Computed values

compound; symmetry; case; method; WF [eV]; experiment
Sc5C2O3; I4/mmm; (001) slab; r2SCAN; 1.26; -
W; -; (110) slab; PBE; 4.79; work function = 5.26 eV (single crystal, (110) face)
Ir3Si; I4/mcm; (101) slab; r2SCAN; 5.09; -
Hf2CuSb3; P-4m2; (001) surface; PBE; 4.53; -
RhPtGe; Pnma; (103) slab; r2SCAN; 4.93; -
antifluorite Rh2P; -; (331) slab; PBE; 4.67; -